Simulation summary

Within r²SCAN, an O atom (bonded to 2 In and 1 Ga; 3.40 Å from the defect) at an O vacancy (charge +2; the missing O was bonded to 1 In and 2 Ga; nearest metals Ga at 1.8 Å, In at 1.9 Å, Ga at 2.9 Å, Ga at 3.2 Å and In at 3.7 Å) in amorphous InGaO_x (In/Ga = 1/1) (remark: such values missed their lab check; a learned potential made the glass) is found to have an oxygen-17 quadrupolar coupling C_Q of 4.85 MHz and a quadrupolar asymmetry parameter ηQ of 0.44.
Within HSE06 on r2SCAN geometries, an O atom (bonded to 2 Ga and 1 Zn; 3.13 Å from the defect) at interstitial H (charge -1; as a hydroxyl; nearest metals Ga at 2.3 Å, Zn at 2.5 Å, Ga at 2.7 Å, Zn at 2.8 Å and Ga at 2.9 Å) in amorphous Ga-Zn oxide (Ga:Zn = 2:1) (remark: such values missed their lab check; a learned potential made the glass; metals trap two of the electrons) is found to have an oxygen-17 quadrupolar coupling C_Q of 6.18 MHz.